First-principles data

The reaction Al(NH2)* + 2 F* → Al vacancy + AlF2(NH2)(g) at a top Al atom (originally bonded to 6 F) on 6-coordinate surface site on α-AlF3(01-12) (1.92 nm² slab cell) was studied in HSE06-D3(BJ)//r2SCAN+rVV10 (remark: not checked against measurements), where its desorption energy (E_des) of the etch product equals 5.72 eV.
Within RPBE, Si diffusion along the coincidence-site-lattice interface between Mo(110) and Ti-terminated TiN(111) (14:13 lattice match, 0.8° rotation, strains of 0.2% and -2.7% in TiN) (remark: the same calculation in r2SCAN missed its lab check; an idealized interface) is found to have a Q ∥ [-111] (incl. any defect formation) of 3.58 eV and a Q ∥ [1-12] (incl. any defect formation) of 3.58 eV.
gaseous Fe(CO)4(N2) (name: tetracarbonyl(dinitrogen)iron) was studied in binary-encounter-Bethe (BEB) theory on Hartree-Fock orbitals with an ωB97M-V threshold (remark: not checked against measurements; its ionization threshold is unsure), where its total EI cross section (8 eV) equals 0.0191 Å², its total EI cross section (10 eV) equals 0.398 Å², its total EI cross section (12 eV) equals 0.765 Å², its total EI cross section (15 eV) equals 1.32 Å², its total EI cross section (20 eV) equals 2.99 Å² and its total EI cross section (30 eV) equals 7.77 Å².
the gas-phase dissociative electron attachment e⁻ + GeCl3(hfac) → GeCl2(hfac)⁻ (rearranged) + Cl (hfac: hexafluoroacetylacetonato) was studied in B2GP-PLYP-D3(BJ)//ωB97X-D3(BJ) (remark: not checked against measurements), where its Eth (thermochemical, 0 K) equals -0.64 eV.
A C atom (in C4F5; bonded to 2 F and C; C-F 1.31 Å, C-C 1.33 Å) of reacted hexafluorobutadiene (split into C4F5 (on Si) and F (on Si)) on Si(100)-(2×1), with one F on each dimer atom (coverage 0.85 per nm²) was studied in HSE06 ΔSCF on r2SCAN+rVV10 geometries (remark: not checked against measurements; other products may be lower), where its ΔEB(C 1s) relative to C coordinated by 2 F and one C in C4F6 gas equals -1.24 eV.
Within r2SCAN+rVV10, a shorted capacitor of polar (Pca21) HfO2 (001) between Ti-ended TiN(111) electrodes (8 cation planes thick, rock-salt TiN strained to fit the film, abrupt single-domain model, polarization counted from cubic fluorite, with 1/2 O removed for each outermost cation at its top interface, polarized away from the top interface, at the interface that the polarization points toward) (remark: not checked against measurements) is found to have an areal density of O(film)–Ti(electrode) contacts of 12.7 per nm², a minimum distance between O in the film and Ti in the electrode of 1.97 Å, an average O(film)–Ti(electrode) contact distance of 2.12 Å, an areal density of Hf(film)–Ti(electrode) contacts of 28.0 per nm², a minimum distance between Hf in the film and Ti in the electrode of 2.84 Å and an average Hf(film)–Ti(electrode) contact distance of 3.30 Å.
Within r2SCAN+rVV10, the band of the C-H stretch of CH3 bonded to N (the 2nd highest in wavenumber of 5 such; 4 modes per cell) at the reacting site after the step Hf(NMe2)4 → Hf(NMe2)3* + NMe2* on bare ruthenium (0001) substrate (1.0 nm² per periodic cell) (remark: not checked against measurements; the product may have lower forms) is found to have an IIR per cell (E ⊥ surface) of 93 km/mol.
A P-for-O substitution in HZO [No. 2] (ordered alloy, Wyckoff position 2i with 1 Hf, 2 Zr and 1 O neighbors at an average distance of 2.20 Å) was studied in DD-RSH-CAM (remark: this method missed its lab check), where its highest stable charge state equals 7 e.
The reaction PH2C(CH3)3(g) → PHC(CH3)3* + H* (dissociative adsorption; PHC(CH3)3 goes to the As atom and H to the Ga atom) at two top atoms that face each other across a trough (bare Ga and bare As) on clean (110) surface of GaAs (in-plane supercell area 1.35 nm²) was studied in r2SCAN+rVV10, where its change in activation energy on including ZPE, with the adsorbed state as the initial state equals -0.08 eV, its zero-point vibrational energy (ZPVE) correction to the TS energy, relative to the separated reactants equals -0.05 eV, its ZPE correction to the adsorption energy of the unreacted adsorbed state equals 0.03 eV and its zero-point energy correction to the reaction energy from the separated reactants to the product equals -0.03 eV.
Within HISS, Ga on Zn's site next to W on In's site in InGaZnO4 [P2/m] (with its cations ordered, on the In site with 6 O neighbours at a mean 2.19 Å, net spin 1 μB at charge +3 and 2 μB at charge +2) (remark: the pair isn't bound at some charges; such values missed their lab check) is found to have a Franck–Condon shift dFC in charge state +3, from the geometry of charge state +2 of 1.10 eV, a Huang–Rhys factor for lattice relaxation after the charge-state change +2 → +3, evaluated in charge state +3 of 23, a 1D effective phonon energy ħΩ, charge +3, +3/+2 CCD of 43 meV, a Franck–Condon shift dFC in charge state +2, from the geometry of charge state +3 of 1.11 eV, a Huang–Rhys factor for lattice relaxation after the charge-state change +3 → +2, evaluated in charge state +2 of 24 and a 1D effective phonon energy ħΩ, charge +2, +3/+2 CCD of 41 meV.
The reaction O-H* + GeCl4 + MeNH2 → O-GeCl3* + MeNH2·HCl (first ligand exchange) on α-cristobalite SiO2(101) surface with 4.9 single silanol groups/nm² (A_cell = 1.63 nm²) was studied in r2SCAN+rVV10, where its final length of the Ge-O bond formed in the reaction equals 1.74 Å.
A surface Ti atom (bonded to 7 Si, and to O of the adsorbate; 0.1 Å below the adsorbate-free surface's top heavy atom) beside reacted W(CO)6 (split into C6O5W (on Si and Ti) and O (on Si and Ti)) on bare C54-TiSi2(001) (coverage 0.64 per nm²) was studied in PBEsol ΔSCF on r2SCAN+rVV10 geometries (remark: its lab check passed, but had no case like this; the thin slab distorts; the surface is metastable, as it has a lower form; its calibration, in a metal, may not carry over; other products may be lower), where its Ti 2p3/2 BE (vs. EF, one-point calibration to experiment) equals 453.81 eV.